r²SCAN predicts that an O atom (neighbours Ga at 1.83 Å (which has 3 O), Zn at 1.94 Å (4 O), Zn at 1.98 Å (4 O); 2.82 Å from the defect) at an O vacancy holding one H (charge 0; as H on metal; the missing O was bonded to 2 Ga and 1 Zn; nearest metals Zn at 1.8 Å, Ga at 1.9 Å, Ga at 2.1 Å, Zn at 3.4 Å and Ga at 3.5 Å) in gallium zinc oxide (amorphous, 1 Ga per 1 Zn) (remark: a learned potential made the glass; this form is never the stable one in HSE06) has an integrated s spin density within the atom's PAW sphere of 0.004 electrons and a p-electron spin moment of the atom within its PAW sphere of 0.053 electrons.

r2SCAN on r2SCAN+rVV10 geometries gives a surface O atom (bonded to 3 Mo, and to Si of the adsorbate; 0.3 Å above the adsorbate-free surface's top heavy atom) beside reacted SiHCl3 (split into Cl2HSi (on O) and Cl (on Mo)) on 0.5 ML O(3-fold hollow)/Mo(110)-(2×1) (adsorption density 0.89 nm⁻²) (remark: other products may be lower) a Q_Bader of O (ground state) of -1.45 e and a Bader charge of O with the core hole (hole charge included) of -0.92 e.

HSE06 (partly with r2SCAN force constants) + T-matrix and Boltzmann transport gives a C_Al center in wurtzite aluminium nitride (P6_3mc) (+1 charge state, 1 × 10²⁰ defects per cm³, excluding scattering by free carriers, isotropic average) (remark: the same calculation in r2SCAN missed its lab check on dopants that give free carriers) a phonon thermal conductivity at 300 K with the defect's mass mismatch but unchanged force constants of 297 W/m·K.

HSE06 predicts that N_O in amorphous In-Zn oxide (In:Zn = 1:5) (average over 3 sites with 1 In and 3 Zn in the first shell of the replaced oxygen) (remark: a learned potential made the glass; not checked against measurements, and a related check on crystals missed) has a (-1/+1) charge transition level above the VBM of 1.27 eV.